Within harmonic transition-state theory on rev-vdW-DF2, the reaction Rh(cod)(Cp)* → Rh(cyclo[CH2CH2CHCHCH2CHCHCH])(Cp)* + H* on Rh(211) precovered with 11.2 H per nm² (1.78 nm² cell, cod: 1,5-cyclooctadiene) (remark: this method missed its lab check on clean surfaces' barriers; an adsorbate's ring lies on the surface, and has nearly left its metal; the barrier may be too high, as the path starts above the reactants' lowest state; may be too fast, as any rise to the separated fragments isn't counted) is found to have a log10 of the forward rate coefficient in s⁻¹ at 200 °C of 7.5, a log10 of the forward rate coefficient in s⁻¹ at 300 °C of 8.3 and a log10 of the forward rate coefficient in s⁻¹ at 400 °C of 9.0. O on N's site next to Si on B's site in h-BN (P63/mmc) (at the measured lattice, charge +1, spin 1/2, about Cs symmetry, nucleus: Si with 2 N at 1.68 Å and 1 O at 1.75 Å, part of the defect and with the most spin) was studied in DD-PBE0 on HSE06 geometries, where its Voronoi spin population of the atom equals 0.583 electrons. An O atom (bonded to 1 Ga and 3 Zn at 1.94 to 2.24 Å) in amorphous oxide with a metal composition of In:Ga:Zn = 2:1:3 (pristine structure from quench run 5) was studied in LAK on r2SCAN geometries (remark: such values missed their lab check; a learned potential made the glass), where its nuclear quadrupole coupling constant C_Q of ¹⁷O equals 2.53 MHz. Within HSE06, the C–Sc complex (C_O–Sc_Hf) in ordered Hf0.5Zr0.5O2 (Pc) (polar orthorhombic phase, Hf and Zr in alternate (001) planes, charge 0, spin 1/2, on the O site with 2 Hf and 1 Zr at a mean 2.11 Å, about C1 symmetry, nucleus: O with 1 C at 1.39 Å, 1 Sc at 2.05 Å and 1 Zr at 2.12 Å, 1.39 Å from the atom with the most spin) (remark: this charge is never the stable one) is found to have a ¹⁷O hyperfine coupling (Axx + Ayy + Azz)/3 of -16.9 MHz, an anisotropic part b of the ¹⁷O hyperfine interaction (A∥ = a_iso + 2b) of -25.6 MHz, a ¹⁷O quadrupole coupling constant of -6.89 MHz, an EFG asymmetry parameter η of 0.16, a Voronoi spin population of the atom of 0.148 electrons and a net s-electron spin within the atom's projector augmented-wave sphere of 0.003 electrons.